{"formula": "Fr2Ta4O11 (francium tantalum oxide)", "sg": "No. 164", "xc": "r2SCAN", "net magnetization [μB per atom]": 0.00}
{"formula": "bismuthyl fluoride", "sg": "No. 9", "xc": "HSE06", "net magnetization [μB per atom]": 0.00}
{"formula": "LaRhSb", "sg": "P63/mmc", "xc": "r2SCAN", "net magnetization [μB per atom]": 0.00}
{"formula": "BaSrCaP2 (barium strontium calcium phosphide)", "sg": "No. 11", "xc": "r2SCANh", "net magnetization [μB per atom]": 0.00}
{"formula": "NaMn4O8 (sodium manganese oxide)", "sg": "No. 87", "xc": "r2SCAN", "remark": "the magnetic order is undecided", "net magnetization [μB per atom]": 0.08}
{"formula": "BaSr2BN3", "sg": "No. 99", "xc": "r2SCAN+rVV10", "net magnetization [μB per atom]": 0.00}
{"formula": "Rb2TlScF6", "sg": "Fm-3m", "xc": "r2SCAN0", "net magnetization [μB per atom]": 0.00}
{"formula": "YNi2B2 (yttrium nickel boride)", "sg": "No. 139", "xc": "r2SCAN", "net magnetization [μB per atom]": 0.14}